r²SCAN run on an α-In2Se3-type monolayer of AlInSeTe2 (Te-Al-Se-In-Te from the bottom), the polar form is the one with its fourfold metal below, in a form that is polar, but stacked as AbBaC, on the polar form's lattice (remark: not checked against measurements) finished: total-energy difference E − E(polar) = 9.90 meV per 5-atom cell